First-principles data

r2SCAN molecular dynamics run on (110)-oriented tungsten with 1.2 × 10¹⁴ oxygen atoms/cm² added to its bare surface, recoil ejection of WO from the surface, outward-normal kick to the whole WO group incl. shared ligands, 10 W-W and 2 O-W bonds to the surface, W 1.16 Å below the highest atom, 0.85 nm² cell, 0 K, single trajectory at 11.56 eV recoil, departing fragment = kicked atoms plus ligands still attached, minus any that broke away finished: F_max, restoring force on the departing fragment = 4.88 eV/Å, rise of the leaving fragment at the point of greatest force pulling it back = 1.55 Å